| Formula | Space group | Theory | Formation energy from the elements [eV per atom] | experiment |
|---|---|---|---|---|
| tetragonal Ba2AgCuO4 | I4/mmm, No. 139 | r2SCAN | -1.73 | - |
| cubic SrAcTi2O6 | Fm-3m, No. 225 | r2SCAN | -3.52 | - |
| orthorhombic Li2BaPt | Pmmn, No. 59 | r2SCAN | -0.48 | - |
| orthorhombic GeF2 | P212121, No. 19 | r2SCAN | -2.18 | formation enthalpy = -157.35 kcal/mol (298 K) |
| tetragonal Rb2MgH2F2 | I4/mmm, No. 139 | r2SCAN | -1.82 | - |
| orthorhombic K2AgNbO4 | Amm2, No. 38 | r2SCAN | -2.06 | - |
| orthorhombic ZnSnN2 | Pna21 | r2SCAN | -0.09 | - |
| monoclinic Cs2BaHg2F4 | C2/m, No. 12 | r²SCAN+rVV10 | -2.53 | - |
| Ag2CuTaSe4 | P-42m | PBE | -0.48 | - |
| rhombohedral KLuSe2 | R-3m, No. 166 | r2SCAN | -1.99 | - |
| orthorhombic Pd3B | Pnma, No. 62 | r2SCAN | -0.27 | - |
| cubic PdSbI | P213, No. 198 | r2SCAN | -0.13 | - |
| Lu4NH4 | P-3m1 | PBE | -0.80 | - |
| rhombohedral KBa(BH4)2 | R-3m, No. 166 | r²SCAN+rVV10 | -0.44 | - |
| rhombohedral Ba2Pt | R-3m, No. 166 | r2SCAN | -0.72 | - |
| monoclinic AgPS3 | C2/m, No. 12 | r²SCAN+D4 | -0.24 | - |
| Y2TcRu2Al | C2/m | PBEsol | -0.38 | - |
| orthorhombic Ba2Ag2O | Ibam, No. 72 | HSE06 | -1.07 | - |
| monoclinic TlCa2AsTe4 | Cm, No. 8 | r²SCAN+rVV10 | -1.00 | - |
| monoclinic Zn2(NH2)F3 | C2, No. 5 | r²SCAN+rVV10 | -1.61 | - |
| cubic WTcSb | F-43m, No. 216 | r2SCAN | 0.16 | - |
| La2Cu2I | P63/mmc | r²SCAN+rVV10 | -0.67 | - |
| tetragonal Pt3Ga4Ge2 | I4/mmm, No. 139 | r2SCAN | -0.52 | - |
| CaAuAsO4 | Cmcm | r2SCAN | -1.66 | - |